Computed values

* BiSbSe3, sheet: HSEsol electron affinity 5.07 eV
* (112̄0) rhombohedral In₂GaAl₂Sb₅ surface (R3m, No. 160), 4.5 Å film: GGA-PBE electron affinity 3.78 eV
* (0001) phenacite-type Ge₃N₄ surface, 7.7 Å film: TPSS electron affinity 4.96 eV
* (001) orthorhombic TiO₂ surface (Pnma, No. 62), 9.0 Å film: r²SCAN electron affinity 3.84 eV; vs lab value: TiO2 (phase not stated): electron affinity 3.9 eV
* SnPtS4 (C2/m), sheet, 4 layers: PBE+D3(BJ) electron affinity 5.11 eV
* (010) orthorhombic Al₃P₂As surface (Imm2, No. 44), 11.8 Å film: PBE+D3 electron affinity 4.46 eV
* monoclinic In₃GaSe₃S (Pm, No. 6), two-dimensional (2D) nanosheet, 2 layers: PBE0@PBE (remark: doubtful) electron affinity 3.81 eV
* (010) orthorhombic Li₂TaNbO₆ surface (Amm2, No. 38), 13.3 Å film: GGA-PBE electron affinity 4.30 eV
* (101̄0) hexagonal-diamond Ge surface, 13.9 Å film, hydrogen-capped: GGA-PBEsol electron affinity 3.77 eV
* (001) tetragonal SnF₂ surface (P4₁2₁2, No. 92), 15.0 Å film: PBE0@PBE electron affinity 2.17 eV
* GeTe, thin (112̄0)-oriented layer, about 10 Å thick, with Sn for the outermost Ge: LDA electron affinity 4.35 eV
* (100) θ-Al₂O₃ surface (C2/m, No. 12), 11.5 Å film: GGA-PBEsol electron affinity 2.60 eV; vs lab value: Al2O3 (amorphous): electron affinity 3 eV
* (112̄0) hexagonal KSrCO₃F surface (P6̄m2, No. 187), 13.1 Å film: HSE06@PBE electron affinity 1.52 eV
* rhombohedral BiSbTe₃ (R3m, No. 160), two-dimensional (2D) nanosheet, 2 layers: r²SCAN+D3(BJ) (remark: doubtful) electron affinity 4.38 eV
* (010) orthorhombic YTlBr₄ surface (Cmmm, No. 65), 15.7 Å film: HSE06@PBE electron affinity 2.98 eV
* orthorhombic BN (Fmm2, No. 42), two-dimensional (2D) nanosheet, 1 layer: HSE06@PBE electron affinity 0.98 eV; vs lab value: BN (cubic, F-43m): electron affinity -0.3 eV